compound, symmetry, functional, calculated band gap [eV]
orthorhombic Ti₁₅PbSr₈Ba₈O₄₈, Imm2, r2SCANh, 3.16
rhombohedral Na₂GeTeO₆, R3, DFT (r2SCAN), 3.81